Calculated properties

Calculations on B2 LiHg (r²SCAN geometry) with LAK + Boltzmann transport with a constant mean free path (remark: not checked against measurements) yield a [ρ(B) − ρ(0)]/ρ(0) (orbital, B ⊥ J, mean of three axes, Bλ = 100 T nm) of 0.39 %, a [ρ(B) − ρ(0)]/ρ(0) (orbital, B ⊥ J, mean of three axes, Bλ = 1000 T nm) of 17 %, an orbital Δρ∥/ρ0 averaged over three axes at Bℓ = 100 T·nm of 0.15 % and an orbital Δρ∥/ρ0 averaged over three axes at Bℓ = 1000 T·nm of 5.8 %.